DFT results

r²SCAN+rVV10 predicts that AgCdInSe₃ (110) in C222₁ has a surface energy γ of 0.39 J m⁻². r2SCAN gives AgZnZr (101̄3) in P6₃/mmc a surface energy γ of 1.49 J m⁻².